Calculated properties

Formula	Space group	System	Functional	Remark	Result
clean tungsten (110) surface	-	reaction Mo(CO)6 → Mo(CO)5* + CO* at a full inhibitor layer of pyrrole (bound by pyrrole → C4H4N* + ½ H2; 4.7 per nm²), A = 1.48 nm² per cell	r2SCAN+rVV10	an unconfirmed saddle; the inhibitors move aside, over an unknown barrier	Mo–C distance between the reacting atoms in the transition state 2.49 Å; Mo–W distance between the reacting atoms in the transition state 4.72 Å; C–W distance between the reacting atoms in the transition state 3.00 Å
In3AlAs4	P-43m	B on As's site, an ordered alloy	DD-RSH-CAM	not converged with the cell's size; spin-orbit coupling matters here, and is left out	acceptor ionization energy (0/-) 0.06 eV; (0/-) acceptor level below the conduction band 1.09 eV
cubic diamond (carbon)	-	O_C, charge -1, spin 1/2, about Cs symmetry, nucleus: C with 4 C at 1.53 to 1.55 Å, 2.32 Å from the atom with the most spin, mean of 2 alike	PBEsol on HSE06 geometries	-	¹³C Fermi contact term a 31.9 MHz; b(¹³C) (where A∥ = a + 2b) 2.71 MHz; atomic spin population (Voronoi partitioning) 0.026 electrons
elementary step AlBrI3* + * → AlI3* + Br* on Al3Ti(110) with Al termination	-	-	optB88-vdW//rev-vdW-DF2	this method puts whole depositions too far uphill	reaction energy E_rxn, non-interacting separate adsorbates -0.78 eV
SiH adsorbed on Si-terminated tetragonal MoSi2(112)	-	in-plane cell area 1.24 nm²	rev-vdW-DF2	not checked against measurements; may be far too high, as forms that rebuild the surface were set aside	average formation energy per adsorbate at a coverage of 4.8 nm⁻², relative to gas-phase SiH4 and H2 -0.34 eV
aluminum nitride	-	V_N-C_N, charge +1, spin 1/2, about Cs symmetry, nucleus: Al with 4 N at 1.89 Å, 3.13 Å from the atom with the most spin	DD-PBE0 on HSE06 geometries	-	²⁷Al quadrupolar coupling constant -0.90 MHz; atomic spin population (Voronoi partitioning) 0.005 electrons
monoclinic hafnium oxide	-	Cr_Hf, charge 0, spin 1, about C1 symmetry, nucleus: Hf with 7 O at 2.05 to 2.26 Å, 3.28 Å from the atom with the most spin	DFT-HSE06	-	atomic spin population (Voronoi partitioning) 0.004 electrons; d contribution to the site's PAW-sphere spin magnetisation 0.003 electrons
S + Lu system (two neutral atoms in free space)	-	lowest-energy state found, with respect to the isolated atoms	scalar-relativistic MP2	not checked against measurements	pair interaction energy at an interatomic distance of 2 Å -4.595 eV
reaction Co(Me-amd)2* → Co(Me-amd)* + Me-amd* on Co/Si-terminated CoSi(100)	-	Me-amd: N,N'-dimethylacetamidinate	rev-vdW-DF2	the barrier may be far too high, as the path may not begin at the reactant's lowest pose; DFT didn't follow the whole path	transition-state Co–N bond length for the bond being broken 2.07 Å; rigid-slab imaginary frequency at the first-order saddle point, given as a positive number 256 1/cm; net atomic Bader charges summed over the adsorbate in the transition state -0.28 e; ZPE correction to the forward barrier -0.16 eV
α-cristobalite SiO2(101) surface with 4.9 single silanol groups per nm²	-	band of the bend of SH bonded to Hf (mixed with the torsion of OH bonded to Si; one mode per cell) at the reacting site after the step O-HfCl3* + H2S → O-HfCl2(SH)* + HCl (earlier: HfCl4 binds at O-H and loses Cl as HCl), in-plane cell area of 1.6 nm²	r2SCAN+rVV10	not checked against measurements; the product may have lower forms	IR intensity per cell with the field normal to the surface 0.1 km/mol
organosilicate glass (SiCOH) with CH3/Si = 2/3 (Si27C18O45H54 model)	-	reaction Si-O + H2S → Si-SH + H-O of one molecule with one Si-O bond, one typical bond, r = 1.63 Å, θ(Si–O–Si) = 148°, nearest neighbors of attacked Si: 3 O and 1 C, of leaving O: 2 Si	r2SCAN on r2SCAN+rVV10 geometries	the same calculation in r2SCAN+rVV10 missed its lab check on reaction energies; the glass is a bond-switching model	net reaction energy E_rxn (reference: molecule in vacuum and empty glass matrix, negative values favorable) 1.02 eV
Ni3AuSi6	R-3m	r2SCAN structure	DFT-PBEsol	-	average carrier speed at the Fermi level 9.28 ×10⁵ m/s
rutile magnesium fluoride	-	Ta_Mg	DFT-r2SCAN	the spin is unsure	Ta local moment for q = 0 (PAW sphere) 2.11 μB
Si(100)-(2×1), with one H on each dimer atom, then modified (added HF: 1.7 per nm²)	-	recoil ejection of SiF2 from the surface, kick along the outward normal to the group SiF2 as a whole, which has 2 Si-Si bonds to the surface and whose Si lies 1.38 Å below the highest atom, 1.18 nm² cell at 0 K, one trajectory after a recoil of 5.86 eV	r2SCAN molecular dynamics	-	height gain of the SiF2 after 13.3 fs 0.53 Å; height gain of the SiF2 after 26.8 fs 1.01 Å; height gain of the SiF2 after 46.3 fs 1.53 Å; height gain of the SiF2 after 77.8 fs 2.01 Å; height gain of the SiF2 after 136.3 fs 2.51 Å; height gain of the SiF2 after 200.8 fs 3.01 Å
V + I system (two neutral atoms in free space)	-	b = 0 trajectory on the lowest electronic state found, as a function of relative translational energy	scalar-relativistic LDA	not checked against measurements	minimum approach distance at an energy of 1000 eV 0.613 Å; minimum approach distance at an energy of 3000 eV 0.4323 Å
La-doped wurtzite Al0.67Sc0.33N with La on 16.7% of cation sites	-	(0001) epitaxial film, 0% biaxial strain, alloy modeled by one Al24Sc16La8N48 SQS	DFT-PBEsol	the same calculation in r2SCAN+rVV10 missed its lab check	squared thickness-mode coupling factor k_t² 15.3 %
non-crystalline Al2O3 with 7.2 surface OH groups per square nanometer	-	reaction C5H15N2OSi* + H* → C5H16N2OSi at a full inhibitor layer of tris(dimethylamino)(methyl)silane (bound by SiMe(NMe2)3 + H* → SiC5H15N2* + C2H7N; 1.8 per nm²), A = 1.11 nm² per cell	transition-state theory on r2SCAN+rVV10	this method missed its lab check on layers' densities and losses; one patch of a glass that a learned potential made; the slab has a lower form	base-10 logarithm of the product desorption rate constant in s⁻¹ at 250 °C 7.9
gas-phase ion-pair formation e⁻ + Ga(OEt)2 → Ga(OEt)⁺ + OEt⁻ + e⁻	-	-	ωB97M-V//ωB97X-D3(BJ)	not checked against measurements	minimum energy thermochemically required for the reaction at 0 K 8.63 eV
amorphous oxide with a metal composition of In:Ga:Zn = 4:2:3	-	Ga atom (neighbours O at 1.80, 1.80 and 1.86 Å; nearest metal Ga at 3.04 Å; 1.74 Å from the defect) at an O vacancy (charge +1; the missing O was bonded to 2 In and 1 Ga; nearest metals Ga at 1.7 Å, In at 2.0 Å, In at 2.1 Å, In at 3.1 Å and Ga at 3.2 Å)	LAK on r2SCAN geometries	a learned potential made the glass; this form is never the stable one in HSE06	N_s↑ − N_s↓ in the atom's PAW sphere 0.029 electrons; l = 1 projected spin population in the atom's PAW augmentation sphere 0.043 electrons; net spin of d character in the atom's projector augmented-wave sphere 0.010 electrons
amorphous oxide with a metal composition of In:Ga:Zn = 1:1:2	-	O atom (neighbours Ga at 1.88 Å (which has 5 O), Zn at 1.92 Å (4 O), In at 2.10 Å (5 O)), quenched sample no. 1, free of defects, convolved with a 1 eV broadening function, energies calibrated on the observed peak of ZnO	r2SCAN with half a core hole	such values missed their lab check; a learned potential made the glass	O K-edge absorption onset at a cross section of 0.25 Mb 531.54 eV; center of mass of the O K-edge XAS spectrum between 528 and 548 eV 539.16 eV; O K-edge XAS peak position (1st of 5 peaks) 533.8 eV; energy of the 2nd of 5 maxima in the oxygen K-edge X-ray absorption spectrum 537.7 eV; position of the 3rd of 5 oxygen K-edge X-ray absorption peaks 539.8 eV; position of the 4th of 5 absorption peaks at the O K edge 541.4 eV
Al-doped polar orthorhombic Hf0.5Zr0.5O2 (Pca2₁) with Al on 6.25% of cation sites and charge-compensating vacancies on 1.56% of O sites	-	(001) thin film, in-plane biaxial strain -2%, one Hf15Zr15Al2O63 quasirandom supercell, homogeneous ferroelectric switching along the polar/spacer layer-exchange path	DFT-r2SCAN	not checked against measurements	polarisation switching barrier 40.3 meV per formula unit; total energy change on polarization reversal with the dopant configuration frozen 29.0 meV per formula unit; spontaneous polarisation along c, taken as half the switched charge 46.0 μC/cm²
thermal ALD of TiSi2 on Si-terminated C54-TiSi2(111) from TiBr4, then Si2H6	-	doses: 10 Pa for 2 s then 100 Pa for 10 s, with 5 s purges	a mean-field microkinetic model on r2SCAN+rVV10//rev-vdW-DF2 (worse than guessing on published processes)	this model missed its lab check; some by-products' volatility is assumed; saturation is unsure, as dense layers rebuild the surface; no growth of TiSi2; that may be false, as this functional puts deposition too far uphill	net number of Si atoms deposited per unit area per cycle at 100 °C 0.00 atoms/nm²; net number of Ti atoms deposited per unit area per cycle at 100 °C 0.00 atoms/nm²; net number of Si atoms deposited per unit area per cycle at 300 °C 0.054 atoms/nm²; net number of Ti atoms deposited per unit area per cycle at 300 °C 0.027 atoms/nm²
SnS2(1L)/Ga2S3(1L) stack (polar Ga2S3, α-In2Se3 prototype)	-	cells: 1×1 on 1×1, polar layer: strained to match, dipole toward SnS2, fourfold side at the interface	r2SCAN+rVV10	not checked against measurements	E_v(SnS2) − E_v(polar layer) -1.358 eV; valence band maximum of SnS2 relative to the vacuum level below the polar layer -8.619 eV; ΔE_C (SnS2 − polar layer) -1.622 eV; conduction band minimum of SnS2 relative to the vacuum level below the polar layer -6.648 eV
bare TiN(100) slab	-	reaction Ru(dmbd)(CO)3 → Ru(dmbd)(CO)2* + CO* (Ru(dmbd)(CO)3 = tricarbonyl(2,3-dimethylbutadiene)ruthenium) at a full inhibitor layer of aniline (bound by aniline → C6H6N* + ½ H2; 4.5 per nm²), 1.78 nm² surface unit cell, gas-phase pressure of 10 Pa	transition-state theory on rev-vdW-DF2//r2SCAN+rVV10	not checked against measurements; from a constrained structure, not a true saddle; its electronic state is in doubt; the final products' energy is unknown; the inhibitors move aside, over an unknown barrier; with estimated vibrations	log10 of the net rate per site in s⁻¹ at 150 °C, ignoring competing reactions -49.4; log10 of the net rate per site in s⁻¹ at 250 °C, ignoring competing reactions -40.5; log10 of the net rate per site in s⁻¹ at 350 °C, ignoring competing reactions -34.4